First-principles data

Compound & Space group & System & Functional & Remark & Result \\
\hline
inward diffusion of N at the Al/Ru-terminated RuAl(110) surface & - & the most weakly bound atom of an adsorbed layer of 5.3 N atoms/nm² (4 per cell), with the others left on the surface, from its most stable site on the surface to that up to 2.15 Å deep & BEEF-vdW + harmonic transition-state theory on rescaled rev-vdW-DF2 geometries and vibrations & not checked against measurements & log10 of the rate constant in s⁻¹ (200 °C) -1.6; log10 of the rate constant in s⁻¹ (300 °C) 1.0; log10 of the rate constant in s⁻¹ (400 °C) 2.8 \\
the first transition state in the aqueous cleavage of the Ge-O bond of Ge(OH)3-OGe(OH)3 (a cluster model of GeO2) by OH⁻ & - & 1 further explicit water, etchant at 1 mol/L, associative path; at this point: Ge-O forms and H transfer & ωB97M-V/SMD//B3LYP-D4 & - & Ge-O Wiberg bond order (bond to the leaving group) 0.69; intrinsic atomic orbital charge on the central Ge 1.71 e; intrinsic atomic orbital charge on the leaving O -0.96 e; Ge-O Wiberg bond order (forming bond) 0.37 \\
reaction Cu(hfac)(cod)(g) + Al(CH3)3(g) + 10 H2(g) → CuAl(s) + cod(g) + CH3CCH(g) + C2H4(g) + 3 CH4(g) + 2 H2O(g) + 6 HF(g) & - & cod: 1,5-cyclooctadiene, hfac: hexafluoroacetylacetonate & rev-vdW-DF2 & this method missed its lab check, putting depositions too far uphill & electronic reaction energy -5.03 eV; reaction free energy with each gas at 1 bar (200 °C) -5.93 eV; reaction free energy with each gas at 1 bar (300 °C) -6.39 eV; reaction free energy with each gas at 1 bar (400 °C) -6.82 eV \\
bare (0001)-oriented ruthenium surface & - & surface Ru atom (bonded to 9 Ru, and to Cl of the adsorbate; level with the adsorbate-free surface's top heavy atom; one of 2 alike) beside intact adsorbed SiMe2Cl2, coverage = 0.99/nm2 & PBEsol ΔSCF on r²SCAN+rVV10 geometries & its lab check passed, but had no case like this; at best metastable, as a reacted form is lower & core-level Ru 3d5/2 binding energy (from the Fermi level, calibrated to one measured line) 279.73 eV; core-level Ru 3d5/2 binding-energy shift (relative to the substrate's own line) -0.26 eV \\
fluorinated w-ZnO(10$\bar{1}$0) bearing 11.9 F per nm² & - & etch step *ZnF + *O + HF(g) + HF(g) → *ZnF-F + *O-H + HF(g), where F is shared with Zn and Zn (HF splitting its H-F bond over ZnF and O, with a second HF as the proton's relay), initial-state d(Zn–O) = 1.88, 1.93, 1.99 Å, d(Zn–F) = 2.05 Å, 1.34 nm² surface cell & r²SCAN+rVV10 & the saddle covers only a later part of the step; the saddle may be that of another motion; the surface is metastable, as it has a lower form & Zn-F distance at the transition state (a bond that the reaction forms) 2.64 Å; F-H distance at the transition state (a bond that the reaction forms) 1.31 Å; O-H distance at the transition state (a bond that the reaction forms) 1.00 Å; F-H distance at the transition state (a bond that the reaction breaks, shorter of two) 1.02 Å; F-H distance at the transition state (a bond that the reaction breaks, longer of two) 1.55 Å \\
GaN & - & Co-on-Ga substitution, direction-averaged, defect charge +2, carrier-phonon scattering not included & r²SCAN + T-matrix and Boltzmann transport & this method missed its lab check on dopants that give free carriers; the defect's scattering is probably a little low; the change in the bonds probably reaches beyond the atoms calculated & lattice thermal conductivity at 300 K (1e17 defects/cm³) 240 W/(m K); lattice thermal conductivity at 300 K (1e18 defects/cm³) 238 W/(m K); lattice thermal conductivity at 300 K (1e19 defects/cm³) 222 W/(m K); lattice thermal conductivity at 300 K (1e20 defects/cm³) 161 W/(m K); lattice thermal conductivity at 300 K (1e21 defects/cm³) 89.1 W/(m K) \\
a free-standing (-111) film of 6 cation layers cut from monoclinic (P21/c) HfO2 & - & with 2 H2O taken up on each face, doped with 2 N for O and 1 O vacancy per 44 Å² cell, dopants in the outermost cation layer & r²SCAN+rVV10 & not checked against measurements; sensitive to the arrangement of H; the k-mesh can miss a band edge & ionisation energy (face near the dopants) 5.67 eV; ionisation energy (far face) 6.46 eV; electron affinity (face near the dopants) 1.12 eV; electron affinity (far face) 1.90 eV; computed band gap (counting any surface states) 4.55 eV \\
wurtzite AlN & P63mc & Ga on Al's site next to S on N's site, charge 0, spin 1/2, about Cs symmetry, nucleus: Al with 4 N at 1.89 to 1.92 Å, 2.64 Å from the atom with the most spin, mean of 2 alike & HSE06 & - & net spin on the atom (in its Voronoi cell) 0.078 electrons; net p spin on the atom (in its PAW sphere) 0.009 electrons; net d spin on the atom (in its PAW sphere) 0.011 electrons \\